Calculated properties

- Co3NiCu (R3m), -0.8% uniaxial strain along [0001]: SevenNet-0 (machine-learned potential) mean atomic volume 11 Å3/atom
- MnAl2Te4 (I-42m): PBEsol magnetic moment per atom 0.0 μ_B/atom
- Bi2Sb2SeTe5 (Cm): LDA mean atomic volume 31 Å3/atom
- HfTi2NiSi4 (Pm), -0.75% biaxial strain in the (100) plane: SCAN density of states N(E) averaged over approximately EF ± 0.2 eV 0.529 states/eV per atom